Computed values

formula, symmetry, case, functional, result
Ti2V3Fe, "R-3m, #166", "neutral vacant Ti site, calculated in a cell of 24 atoms", hybrid DFT (HSE06), mean density of states in a window of roughly ±0.4 eV centred on E_F 0.732 states/eV per atom
V5Mo3, "P4/mmm, #123", "W substituting for Mo (site 2 of 2), site fraction 1/12", hybrid DFT (HSE06), mean density of states in a window of roughly ±0.4 eV centred on E_F 0.888 states/eV per atom
La2Zn5Sn, P21/m, -, hybrid DFT (HSE06), mean density of states in a window of roughly ±0.4 eV centred on E_F 0.379 states/eV per atom
Sr2Pd4P3, I-4m2, "Cl substituting for P (4-fold site), 1 in 15", hybrid DFT (HSE06), mean density of states in a window of roughly ±0.4 eV centred on E_F 0.250 states/eV per atom
NbRhCoGa, "I-4m2, #119", "neutral vacant Ga site, calculated in a cell of 32 atoms", DFT (r2SCAN), mean density of states in a window of roughly ±0.4 eV centred on E_F 0.441 states/eV per atom
Sc2Pd2Sn, "R-3m, #166", "neutral Sc antisite on the Pd site, calculated in a cell of 35 atoms", hybrid DFT (HSE06), mean density of states in a window of roughly ±0.4 eV centred on E_F 0.354 states/eV per atom
LiLaGe2, "Pnma, #62", "neutral vacant Li site, calculated in a cell of 32 atoms", DFT-PBEsol, mean density of states in a window of roughly ±0.4 eV centred on E_F 0.288 states/eV per atom
MgZnRhO4, "Imma, #74", "Al substituting for Zn, site fraction 1/4", DFT-PBEsol, mean density of states in a window of roughly ±0.4 eV centred on E_F 0.536 states/eV per atom; spin polarisation near the Fermi level -6.84 %; net spin magnetisation per cell 0.691 Bohr magnetons; maximum atom-resolved spin moment 0.177 Bohr magnetons